DFT results

Sc5Si3 in P63/mcm, no. 193 / r2SCAN / volume: 19.6 Å³/atom
MgCrO4 in R-3c, no. 167 / r2SCAN / energy of formation: -2.25 eV/atom; vs measured: MgCrO4 (phase not stated): formation enthalpy = -1342.8 kJ/mol (298 K)